DFT results

* splitting of surface-bound SiH3Cl into adsorbed SiH2Cl and one hydrogen adatom on the silicon-terminated (110) face of Mo3Si precovered with 17.7 fluorine atoms per square nanometer, A = 1.35 nm²: rev-vdW-DF2 (remark: not checked against measurements; the surface itself rearranges) reaction energy (each species adsorbed separately) 1.72 eV
* amorphous Ga-Zn-O with Ga:Zn = 2:1, 14 O atoms (those within 4 Å of the defect) at an O vacancy holding one H (charge -1; as H on metal; the missing O was bonded to 3 Ga; nearest metals Ga at 1.7 Å, Ga at 1.8 Å, Ga at 2.2 Å, Zn at 2.9 Å and Ga at 3.1 Å): r²SCAN (remark: not checked against measurements; a learned potential made the glass; metals trap two of the electrons; without the cell's charged background, about 0.2 eV higher per unit of positive charge) mean initial-state O 1s binding-energy shift (relative to the same atoms without the defect) -0.17 eV